Simulation summary

Calculations on an O interstitial defect in NiSi2 (Fm-3m) (1 bar O2 atmosphere, in the absence of compound formation) with RPBE on rescaled r2SCAN geometries (remark: not checked against measurements; beyond the dilute limit, so only a formal value) yield a common logarithm of the equilibrium O-to-host atom ratio in solid solution at 100 °C of 4.4, a common logarithm of the equilibrium O-to-host atom ratio in solid solution at 400 °C of 0.6 and a common logarithm of the equilibrium O-to-host atom ratio in solid solution at 800 °C of -1.1.
With RPBE on rescaled r2SCAN geometries, we obtain for an O interstitial defect in Mo2C (Pbcn) (in 1 bar H2O + 1 bar H2, provided no compound precipitates) (remark: not checked against measurements; the lowest interstitial has a host atom off its site, which may take a high barrier to reach; in the undisturbed crystal it would dissolve less, bind to vacancies more strongly and perhaps move faster) a common logarithm of the equilibrium O-to-host atom ratio in solid solution at 100 °C of -34.3, a common logarithm of the equilibrium O-to-host atom ratio in solid solution at 400 °C of -20.1 and a common logarithm of the equilibrium O-to-host atom ratio in solid solution at 800 °C of -13.4.